PBE+D3(BJ) run on NbS2 (niobium disulfide), ultrathin sheet, two monolayers stacked with a 180° twist, sulfur above niobium finished: density of states within about 0.2 eV of the Fermi energy = 0.586 states/eV per atom, interlayer binding energy of the bilayer = 0.532 J/m²